First-principles data

r2SCAN meta-GGA gives WLa₂N₄ (001) [Fddd] (13.1-Å-thick slab) an ionization potential of 5.12 eV.

DFT (PBEsol) predicts that a neutral silicon monovacancy (V_Si) in Au₃BaSi [R3] (simulation box of 35 atoms) has a N(E) within ~0.4 eV of E_F of 0.326 states/eV per atom.

r2SCAN+D3(BJ) gives BiSb₃Se₈ [P1] a ρ_calc of 5.851 g cm⁻³, a mean nearest-neighbour distance of 2.532 Å, an a-axis lattice constant of 5.981 Å, a unit cell dimension b of 8.098 Å, a lattice parameter c of 8.354 Å and a mean Sb–neighbor distance (5 nearest neighbors) of 2.824 Å.

HSE06 hybrid DFT gives silicon-site beryllium (Be_Si) in zircon (ZrSiO₄) (1 of 8 replaced) (remark: doubtful: the run may have ended in a false, metastable or unconverged electronic or spin state) a theoretical energy gap between occupied and unoccupied states of 0.000 eV.

DFT (PBEsol) gives CdBeSSe (112̄0) [P3m1] (5.7-Å-thick slab) an ionization potential of 5.77 eV.

r2SCAN meta-GGA predicts that titanium-site niobium (Nb_Ti) in Co₇Ti₄Ge₆ [Im3̄m] (1 of 8 replaced) has a N(E) within ~0.4 eV of E_F of 0.782 states/eV per atom.

HSE06 hybrid DFT gives the (11-20) surface of Co2Pd3Ni [P3m1] (6.6 Å film) (remark: doubtful: it includes the strain energy of another functional's geometry) a surface energy γ of 1.51 J m⁻².

rMS-RPBEl gives Ga₂InN₂As [P3m1] a N(E) within ~0.4 eV of E_F of 0.087 states/eV per atom.

r2SCAN+D4 gives tellurium-site bismuth (Bi_Te) (site 3 of 7) in Zn₄Cd₃Te₇ [P1] (1 of 14 replaced) (remark: doubtful: it includes the strain energy of another functional's geometry) a substitution energy E_sub of 2.02 eV.

HSE06 hybrid DFT predicts that a neutral Nb vacancy (site 5 of 5) in HfNb11 [C2/m] (36-atom cell) has a N(E) within ~0.4 eV of E_F of 1.129 states/eV per atom.

HSE06 hybrid DFT predicts that a neutral zinc monovacancy (V_Zn) in Sn₂Zn₃CdO₈ [R3̄m] (simulation box of 28 atoms) has a theoretical largest E_g near the Fermi energy of 1.211 eV, a theoretical energy gap between occupied and unoccupied states of 0.000 eV, a M_tot per cell of 2 Bohr magnetons and a largest atomic spin magnetic moment of 0.377 Bohr magnetons.

DFT (PBEsol) predicts that selenium-site iodine (I_Se) in AlNaSe₂ [C2/c] (1 of 16 replaced) (remark: doubtful: the moment doesn't fit the electron count, so bands are partly filled on this k-mesh) has a M_tot per cell of 0.888 Bohr magnetons and a largest atomic spin magnetic moment of 0.150 Bohr magnetons.